Calculated properties

Compound  Space group  Method  Remark  Bulk elastic modulus [GPa]
Pb4CaSe4S  I4/m, No. 87  PBEsol  -  55
WNbSSe3  P3m1, No. 156  optPBE-vdW  -  43
MgSrTe2  R-3m, No. 166  MACE-MPA-0 (machine-learned potential)  -  39
Hf3TaP  Pm-3m  HSE06  -  138
TaSi5C6  P3m1, No. 156  PET-OMat-S (machine-learned potential)  doubtful: the cell is unstable against strain in DFT  202
NaCs3Te  Pm-3m, No. 221  PBEsol  -  6
Al3NbO7  Cmcm  HSE06  -  106
Ga6Si5  R-3c  PET-MAD-S 1.6 (machine-learned potential)  -  77
SnPdLuLi  F-43m, No. 216  MACE-MPA-0 (machine-learned potential)  -  95
Cu2RbK3Sb2  Pm, No. 6  MACE-MPA-0 (machine-learned potential)  -  20
Pb2GeSi9  P3m1  PET-MAD-S 1.6 (machine-learned potential)  -  69
ZnMo4GeC2  P-6m2, No. 187  PET-OMAD-S (machine-learned potential)  -  186
VGaO4  I-4, No. 82  PET-OMAD-S (machine-learned potential)  -  10
InTiHf  P4/nmm, No. 129  PET-OMat-S (machine-learned potential)  -  87
NiMg5O6  C2/m, No. 12  PBEsol  -  166
In2B4As3Bi3  P3m1, No. 156  PET-OMAD-S (machine-learned potential)  -  67